Simulation summary

Formula, Case, Theory, Remark, Length of the new Ga-F bond in the product [Å]
clean β-Ga2O3(010) surface, "etch step *GaF + HF(g) → *GaF-F + H (on 1 O), where F is shared with Ga (HF splitting its H-F bond; once the site has reacted with 1 HF), 1.37 nm² cell", r2SCAN+rVV10, "a surface atom is also pulled from its site; the surface is metastable, as it has a lower form", 1.92